Crystal & Symmetry & Case & Method & Remark & Result \\
\hline
C2Hf4N3Nb & Cm & (010) facet, 4.5 Å film & PET-MAD-S 1.6 (machine-learned potential) & - & E_surf 1.75 J m-2 \\
Mg2S4TeZn3 & R3m & - & WC & doubtful: the gap is so narrow that the bands may be inverted & electron effective mass 0.15 mₑ \\
LaRh & P21/m & - & optB88-vdW & - & cell volume per atom 24.4 Å3/atom \\
ScFe2Al4 & I4/mmm & Tl substituting for Al, 1 in 16 & mBEEF & doubtful: it includes the strain energy of another functional's geometry & ΔE_sub 1.39 eV \\